First-principles data

With PBEsol, we obtain for Ir6FeNb (No. 187) (remark: not the ground state) a magnetic moment of 0.3 μB per atom.
With r2SCAN, we obtain for Sc2Fe2Al (Immm) a magnetic moment of 0.6 μB per atom.
With LDA, we obtain for NiIrBa2O6 (No. 225) (+3% biaxial strain parallel to (001), zero out-of-plane strain) a magnetic moment of 0.4 μB per atom.
Calculations on Pt2Co5Mn (No. 139) with optB86b-vdW yield a magnetic moment of 1.5 μB per atom.